scandium monosulfide (100) (Fm-3m) with a platinum (100) (Fm-3m) overlayer | r2SCAN+rVV10 | work of separation 3.32 J/m^2 | shortest interfacial contact distance 2.49 angstrom | contact potential difference Φ(Pt) − Φ(ScS) 3.14 eV